When Na2S3 (Cm) is calculated with r2SCAN+rVV10, the mean refractive index change per unit pressure is 45.56 10⁻³ per GPa, the maximum stress-optic constant C is 56.6 per TPa, the highest AO figure of merit for longitudinal acoustic waves is 126.87 10⁻¹⁵ s³/kg and the largest Brillouin scattering figure of merit n⁷p²/ρv is 3359 10⁻⁹ m² s/kg.

We ran r2SCAN with the gap of HSE06, with independent particles on Ga2Al3SI9 (P1, no. 1) and found that its imaginary part of the film's refractive index at 193 nm is 1.16 and its thin-film refractive index (n) at λ = 193 nm is 2.17.